r2SCAN run on fcc Fe₂₃B₆ finished: d ln M/d ln V = 0.75, bulk modulus (K) = 187 GPa